Task: estimate the r2SCAN result for ZrWB₃ [No. 63].
Answer: density 8.90 g/cm³, energy above competing phases 588 meV/atom, cohesive energy 6.65 eV/atom and states at Fermi level 0.32 per eV per atom

Task: estimate the r2SCAN result for Mg3ZrO5 [Pc].
Answer: density 4.29 g/cm³, energy above competing phases 38 meV/atom and cohesive energy 5.97 eV/atom

Task: estimate the r2SCAN+rVV10 result for Cu₂HgBeO₅ [No. 63].
Answer: density 7.21 g/cm³, energy above competing phases 254 meV/atom, cohesive energy 3.91 eV/atom and states at Fermi level 0.39 per eV per atom

Task: estimate the r2SCAN result for Ti₄Cr₂InGe [No. 115].
Answer: density 6.11 g/cm³, energy above competing phases 98 meV/atom, cohesive energy 4.24 eV/atom and states at Fermi level 0.46 per eV per atom

Q: What does r2SCAN give for Fe9Ni2Ir5 [P4/mmm]?
A: The density is 12.73 g/cm³, the energy above competing phases is 61 meV/atom, the cohesive energy is 5.54 eV/atom and the states at Fermi level is 0.81 per eV per atom.

In the lab, TlGaSe2 (I4/mcm) shows a density of 6.72 g/cm³ (TlSe type, high-pressure form II, directly measured density).
Q: What does r2SCAN+rVV10 give for TlGaSe₂ [No. 140]?
A: The density is 6.94 g/cm³, the energy above competing phases is -81 meV/atom and the cohesive energy is 3.37 eV/atom.

Task: estimate the r2SCAN result for TaNb₄Mn₄P₄ [No. 87].
Answer: density 8.32 g/cm³, energy above competing phases 15 meV/atom, cohesive energy 5.42 eV/atom and states at Fermi level 0.51 per eV per atom

Task: estimate the r2SCAN+rVV10 result for GeSb2Se5 [C2/m].
Answer: density 5.26 g/cm³, energy above competing phases 166 meV/atom, cohesive energy 3.02 eV/atom and states at Fermi level 0.08 per eV per atom

Q: What does r2SCAN+rVV10 give for VNi₃P₃ [No. 11]?
A: The density is 6.59 g/cm³, the energy above competing phases is 121 meV/atom, the cohesive energy is 4.86 eV/atom and the states at Fermi level is 0.21 per eV per atom.

Task: estimate the r2SCAN result for Nb₂Mn₃Zn [No. 194].
Answer: density 7.76 g/cm³, energy above competing phases 30 meV/atom, cohesive energy 4.07 eV/atom and states at Fermi level 0.72 per eV per atom

Q: What does r2SCAN give for Co₇Ni₂Al [No. 10]?
A: The density is 8.33 g/cm³, the energy above competing phases is 84 meV/atom, the cohesive energy is 4.67 eV/atom and the states at Fermi level is 0.76 per eV per atom.

Task: estimate the r2SCAN+rVV10 result for ordered BiSb₁.₅P₁.₅ [No. 2].
Answer: density 6.22 g/cm³, energy above competing phases 44 meV/atom, cohesive energy 2.98 eV/atom and states at Fermi level 0.06 per eV per atom

Q: What does r2SCAN give for Sr₂YIn₃Ge₂O₁₂ [No. 142] (no spin)?
A: The density is 5.78 g/cm³ and the cohesive energy is 5.28 eV/atom.

Task: estimate the r2SCAN result for Ag3InGeO5 [Amm2].
Answer: density 7.27 g/cm³, energy above competing phases 34 meV/atom and cohesive energy 3.97 eV/atom

Task: estimate the r2SCAN result for Ba₂Sc₂Se₅ [No. 36].
Answer: density 4.90 g/cm³, energy above competing phases 52 meV/atom and cohesive energy 4.88 eV/atom

Q: What does r2SCAN give for Mn₃Ti₅N₅ [No. 123]?
A: The density is 5.78 g/cm³, the energy above competing phases is 40 meV/atom, the cohesive energy is 5.84 eV/atom and the states at Fermi level is 0.45 per eV per atom.

Q: What does r2SCAN give for Sc₂HfSi [No. 81]?
A: The density is 5.93 g/cm³, the energy above competing phases is 75 meV/atom, the cohesive energy is 5.26 eV/atom and the states at Fermi level is 0.77 per eV per atom.

Q: What does r2SCAN+rVV10 give for ZnFeAl₂Te₆ [No. 2]?
A: The density is 4.93 g/cm³, the energy above competing phases is 66 meV/atom, the cohesive energy is 3.26 eV/atom and the states at Fermi level is 0.20 per eV per atom.

Q: What does r2SCAN+U give for NiGaO₃ [No. 2]?
A: The density is 5.78 g/cm³ and the energy above competing phases is 107 meV/atom.

Task: estimate the r2SCAN+rVV10 result for Ru₂InSb₅ [No. 4].
Answer: density 8.07 g/cm³, energy above competing phases 75 meV/atom, cohesive energy 3.95 eV/atom and states at Fermi level 0.13 per eV per atom

Task: estimate the r2SCAN result for VNiC [Cmcm].
Answer: density 7.42 g/cm³, energy above competing phases 390 meV/atom, cohesive energy 5.66 eV/atom and states at Fermi level 0.68 per eV per atom

Q: What does r2SCAN+rVV10 give for MgZrSe₃ [No. 70]?
A: The density is 4.86 g/cm³, the energy above competing phases is 43 meV/atom and the cohesive energy is 4.67 eV/atom.

Experimentally, Bi2O3 (P21/c) has a cohesive energy of 1735.6 kJ/mol (298 K, standard enthalpy of atomisation). Experimentally, Bi2O3 (α (bismite), P21/c) has a density of 9.371 g/cm³ (X-ray).
Q: What does r2SCAN give for Bi₂O₃ [No. 43] (no spin)?
A: The density is 8.74 g/cm³ and the cohesive energy is 3.75 eV/atom.

Q: What does r2SCAN give for CrTiO₄ [No. 14]?
A: The density is 4.58 g/cm³, the energy above competing phases is 53 meV/atom, the cohesive energy is 5.96 eV/atom and the states at Fermi level is 0.11 per eV per atom.

Task: estimate the r2SCAN+rVV10 result for Sc3AsO6 [R-3].
Answer: density 3.89 g/cm³, energy above competing phases 49 meV/atom and cohesive energy 6.50 eV/atom

Q: What does r2SCAN+rVV10 give for Rb₃TlI₄ [No. 166]?
A: The density is 4.28 g/cm³, the energy above competing phases is 9 meV/atom and the cohesive energy is 2.79 eV/atom.

Task: estimate the r2SCAN+U result for KTP-type NaV(PO₄)F.
Answer: density 3.00 g/cm³ and energy above competing phases 7 meV/atom

Task: estimate the r2SCAN result for Ru₉Be₃O₄ [No. 156].
Answer: density 9.69 g/cm³, energy above competing phases 75 meV/atom, cohesive energy 6.12 eV/atom and states at Fermi level 0.45 per eV per atom

Q: What does SCAN give for BaB₃C₂N [No. 5]?
A: The density is 3.71 g/cm³.

Task: estimate the r2SCAN result for InWN₃ [No. 61].
Answer: density 8.09 g/cm³, energy above competing phases 90 meV/atom and cohesive energy 5.18 eV/atom

Task: estimate the r2SCAN result for CeV₃O₉ [No. 11].
Answer: density 5.01 g/cm³, energy above competing phases 66 meV/atom and cohesive energy 6.12 eV/atom

Task: estimate the r2SCAN result for Zr₂TiBe₃Si₃ [No. 193].
Answer: density 4.51 g/cm³, cohesive energy 5.29 eV/atom and states at Fermi level 0.168 per eV per atom